Simulation summary

gas-phase reaction AsMe3 + H2O → AsMe2(OH) + CH4; CCSD(T)//PBE0-D3(BJ) (remark: not checked against measurements; the barrier from the reactants' complex may be much higher); ΔH^‡ at 298 K for one step, referenced to isolated reactants: 261.7 kJ mol⁻¹
CuAl in C2/m, randomly placed Cu atoms on Al sites, 6.0 per 100 lattice sites, or 12% of the Al sites, atoms at rest, averaged over directions; PBEsol + Kubo-Greenwood (remark: not checked against measurements); ρ_res: 14.5 micro-ohm cm; residual resistivity per unit defect concentration: 2.4 μΩ cm per % of sites
N–Lu pair (neutral atoms, isolated), lowest state found, referenced to the free atoms; scalar-relativistic MP2 (remark: not checked against measurements); E_int at R = 1.6 Å: -2.628 eV
InP (F-43m) with S replacing 3.7% of the P atoms (7.3×10²⁰ cm⁻³), neutral dopants in a periodic supercell, lattice constants fixed at the undoped r2SCAN+rVV10 values, without SOC; HSE06 on r2SCAN geometries (remark: this method missed its lab check); Moss–Burstein shift from rigid-band filling of the pure host to the same electron concentration: 1.114 eV; optical mass for the same number of electrons added to the frozen bands of the undoped host: 0.273 m_0; unscreened free-carrier plasma energy from rigid filling of the undoped host's conduction bands to the same electron concentration: 1.92 eV